Computed values

Within r²SCAN, interstitial O near the interface of SiO2 on the polar faces of GaN (0.8 Å into the amorphous SiO2 from interface 1, the Ga face, (0001), of GaN against SiO2, bonded to 2 Ga + 1 Si at charge +1, bonded to 1 Ga + 1 Si at charge -2) (remark: one site in one model; one charge is only metastable; the defect moves or rebonds away from this site; the same calculation in HSE06 missed its lab check) is found to have a trap energy E$_T$ − E$_V$ for the +1/0 transition, with respect to the GaN valence band of -0.07 eV.

interstitial hydrogen near the interfaces of Si$_3$N$_4$ with the two polar faces of GaN (N-face GaN(000$\bar{1}$)/a-Si$_3$N$_4$ interface 2, 4.7 Å inside the Si$_3$N$_4$, first shell of 1 N for defect charge +1 and 1 Si for -1) was studied in HISS (remark: one site in one model; the same calculation in HSE06 missed its lab check), where its trap energy E$_T$ − E$_V$ for the +1/-1 transition, with respect to the GaN valence band equals 3.54 eV.

Within HSE06, interstitial O in the near-interface region of the Al$_2$SiO$_5$/GaN(0001) system (0.4 Å into the amorphous Al2SiO5 from interface 2, the N face, (000-1), of GaN against Al2SiO5, bonded to 1 H + 1 N at charge 0, bonded to 2 Al at charge -2) (remark: one site in one model; includes a wider rearrangement of the stack; the defect moves or rebonds away from this site; this method missed its lab check) is found to have a trap energy E$_T$ − E$_V$ for the 0/-2 transition, with respect to the GaN valence band of 0.68 eV, a trap level (0/-2) below E$_C$ of GaN of 2.53 eV, a thermodynamic transition level ε(0/-2) relative to the valence band maximum of amorphous Al$_2$SiO$_5$ of 1.62 eV and an E$_{CBM}$(a-Al$_2$SiO$_5$) − ε(0/-2) of 4.10 eV.

Within HSE06, the V_O + 2H defect close to the Al$_2$O$_3$/GaN(0001) interface (4.8 Å inside the a-Al$_2$O$_3$ layer, measured from interface 1 with the Ga-face (0001) of GaN) (remark: one site in one model; this method missed its lab check) is found to have a trap energy E$_T$ − E$_V$ for the +2/0 transition, with respect to the GaN valence band of 2.75 eV.